First-principles data

* reaction (CH3)2NNH2* → CH3N(CH2)NH2* + H* on Ru(0001) precovered with 1.3 hfac per nm², 1.59 nm² cell, hfac: hexafluoroacetylacetonate: optB88-vdW//rev-vdW-DF2 (remark: the same calculation in rev-vdW-DF2 missed its lab check on clean surfaces' barriers; the clean surface's cell may differ in width) energy of the transition state less that on the clean surface, both relative to the gas -0.70 eV
* elementary step *N2H4 → *NH2NH + *H on Ir(211) in the presence of 1.6 adsorbed MeCp per nm², 1.82 nm² cell: rev-vdW-DF2 (remark: this method missed its lab check on clean surfaces' barriers; the clean surface's cell may differ in width) energy of the transition state less that on the clean surface, both relative to the gas 0.33 eV
* reaction Rh(EtCp)(chd)* → Rh(cyclo[C(CHCH3)CHCHCHCH])(chd)* + H* on Rh(111) precovered with 7.6 CO per nm², 1.57 nm² cell, chd: 1,3-cyclohexadiene: RPBE//rev-vdW-DF2 energy of the transition state less that on the clean surface, both relative to the gas 0.58 eV
* reaction Mo(CH2CHCH2)Cp(CO)2* → Mo(CH2CCH2)Cp(CO)2* + H* on Mo(321) precovered with 6.6 CO per nm², 1.67 nm² cell: r²SCAN+rVV10//rev-vdW-DF2 (remark: the same calculation in rev-vdW-DF2 missed its lab check on clean surfaces' barriers; the barrier may be far too high, as the path may not begin at the reactant's lowest pose; the clean surface was searched harder than the layer) energy of the transition state less that on the clean surface, both relative to the gas 2.17 eV